First-principles data

Formula	Space group	System	Functional	Remark	Result
Sr24W7MoO48	P-1	-	r2SCANh	-	volume 14.2 Å³/atom
AgIn31P32	P-43m	-	r2SCAN+rVV10	-	shear modulus 24 GPa; Young's modulus 65 GPa
ThFe4Al8	I4/mmm	-	r2SCAN	-	calculated band gap 0.00 eV
cubic Zn3Hf3N	No. 227	-	r2SCAN	-	volume 15.2 Å³/atom
monoclinic Al2CaO4	No. 4	-	HSE06 with spin-orbit coupling	-	excess of the least direct gap over the band gap by HSE06 with spin-orbit coupling 0.10 eV; narrowing of HSE06's band gap by spin-orbit coupling 0.00 eV
rhombohedral ThB2C	No. 166	(0001) surface plane	r2SCAN	-	surface energy 2.01 J/m2
orthorhombic HfGeTe3	No. 62	-	derived from HSE06, and from the study of doping limits (r2SCAN+rVV10, against HSE06's band edges)	-	span between the two doping limits 0.97 eV
hexagonal Nb3S4	No. 176	(11-20) surface plane	r2SCAN+rVV10	-	surface energy 1.12 J/m2
tetragonal AuLuBa2O4	No. 123	-	HSE06	-	calculated least direct gap 3.04 eV; calculated band gap with spin-orbit coupling 2.66 eV
kesterite SnZnAg2Te4	-	(100) surface plane	the study of adsorption in HSE06 (starting from r2SCAN+rVV10's structures)	-	adsorption energy of CO by HSE06 -0.38 eV
cubic Ta3AlN4	No. 221	-	r2SCAN	-	volume 10.3 Å³/atom
tetragonal ordered ZnTe0.5S0.5	No. 122	start: r²SCAN	G₀W₀@r2SCAN	-	least direct gap by G0W0 from r2SCAN 2.88 eV; excess of the least direct gap over the band gap by G0W0 from r2SCAN 0.00 eV
monoclinic Hf3ScS6	No. 12	(131) surface plane	r2SCAN+rVV10	-	surface energy 0.77 J/m2
rhombohedral Cr2MgF12	No. 148	-	r2SCAN+rVV10	the magnetic order is undecided	magnetic moment 0.13 μB/atom
monoclinic Ga2CuAsSe2	No. 8	-	HSE06+D3	-	magnetic moment 0.00 μB/atom
ZnMnO3	R-3	-	r2SCAN	-	shear modulus 63 GPa; Young's modulus 172 GPa